{"compound": "BaV13O18", "space_group": "P1", "method": "HSE06", "calculated Eg^dir [eV]": 1.56}
{"compound": "TcHICl6", "space_group": "P1", "method": "HSE06", "calculated Eg^dir [eV]": 2.53}
{"compound": "K₃Co₂Cl₈", "space_group": "#2", "method": "HSE06", "calculated Eg^dir [eV]": 0.13}
{"compound": "BaVSbO₆", "space_group": "#163", "method": "HSE06", "calculated Eg^dir [eV]": 3.15, "calculated electronic band gap Eg with SOC included [eV]": 3.14, "calculated direct gap Eg,dir with spin-orbit coupling included [eV]": 3.14}